Computed values

| crystal | space group | method | result |
|---|---|---|---|
| BaGa2Ge2 | P-3m1 | r2SCAN meta-GGA | plasma frequency 2.26 eV; rms electron group velocity at EF 5.60 ×10⁵ m/s; ρλ 58.0 ×10⁻¹⁶ Ω m²; ωp,min 1.75 eV; highest plasma frequency ωp in any direction 2.48 eV; ρλ along the most favorable axis 50.4 ×10⁻¹⁶ Ω m² |
| Ni7Co | #225 | r2SCAN meta-GGA | plasma frequency 6.74 eV; rms electron group velocity at EF 4.32 ×10⁵ m/s; ρλ 6.19 ×10⁻¹⁶ Ω m²; current spin polarisation P 50 % |
| PdRuPuU | #216 | r2SCAN meta-GGA | plasma frequency 1.19 eV; rms electron group velocity at EF 1.54 ×10⁵ m/s; ρλ 63.1 ×10⁻¹⁶ Ω m² |
| La2NF2 | #164 | r2SCAN+rVV10 | plasma frequency 3.44 eV; rms electron group velocity at EF 4.73 ×10⁵ m/s; ρλ 20.1 ×10⁻¹⁶ Ω m²; ωp,min 1.38 eV; highest plasma frequency ωp in any direction 4.09 eV; ρλ along the most favorable axis 14.2 ×10⁻¹⁶ Ω m² |
| AlCrVC | #186 | r2SCAN meta-GGA | plasma frequency 2.07 eV; rms electron group velocity at EF 1.91 ×10⁵ m/s; ρλ 24.0 ×10⁻¹⁶ Ω m²; ωp,min 1.58 eV; highest plasma frequency ωp in any direction 2.27 eV; ρλ along the most favorable axis 21.0 ×10⁻¹⁶ Ω m² |
| AlW2TiC2 | #194 | r2SCAN meta-GGA | plasma frequency 3.66 eV; rms electron group velocity at EF 3.66 ×10⁵ m/s; ρλ 14.4 ×10⁻¹⁶ Ω m²; ωp,min 2.75 eV; highest plasma frequency ωp in any direction 4.04 eV; ρλ along the most favorable axis 11.6 ×10⁻¹⁶ Ω m² |
| Pb2Cs3Br9 | #164 | r2SCAN+rVV10 | plasma frequency 0.50 eV; rms electron group velocity at EF 2.46 ×10⁵ m/s; ρλ 508 ×10⁻¹⁶ Ω m²; ωp,min 0.31 eV; highest plasma frequency ωp in any direction 0.57 eV; ρλ along the most favorable axis 389 ×10⁻¹⁶ Ω m² |
| ZnNi4 | #166 | r2SCAN meta-GGA | plasma frequency 5.02 eV; rms electron group velocity at EF 3.26 ×10⁵ m/s; ρλ 7.23 ×10⁻¹⁶ Ω m²; ωp,min 3.99 eV; highest plasma frequency ωp in any direction 5.47 eV; ρλ along the most favorable axis 5.87 ×10⁻¹⁶ Ω m² |
| ZnPt2Sr2 | #71 | r2SCAN meta-GGA | plasma frequency 4.71 eV; rms electron group velocity at EF 6.72 ×10⁵ m/s; ρλ 15.7 ×10⁻¹⁶ Ω m²; ωp,min 3.73 eV; highest plasma frequency ωp in any direction 5.44 eV; ρλ along the most favorable axis 12.0 ×10⁻¹⁶ Ω m² |
| GaPtMgCa | #12 | r2SCAN meta-GGA | plasma frequency 4.42 eV; rms electron group velocity at EF 5.81 ×10⁵ m/s; ρλ 15.5 ×10⁻¹⁶ Ω m²; ωp,min 3.34 eV; highest plasma frequency ωp in any direction 5.12 eV; ρλ along the most favorable axis 11.2 ×10⁻¹⁶ Ω m² |
| Y2Hf2Sn2N | I4/mmm | r2SCAN meta-GGA | plasma frequency 2.77 eV; rms electron group velocity at EF 3.12 ×10⁵ m/s; ρλ 21.0 ×10⁻¹⁶ Ω m²; ωp,min 2.56 eV; highest plasma frequency ωp in any direction 3.15 eV; ρλ along the most favorable axis 17.1 ×10⁻¹⁶ Ω m² |
| Fe3ScC | #221 | r2SCAN meta-GGA | plasma frequency 2.74 eV; rms electron group velocity at EF 2.28 ×10⁵ m/s; ρλ 16.2 ×10⁻¹⁶ Ω m² |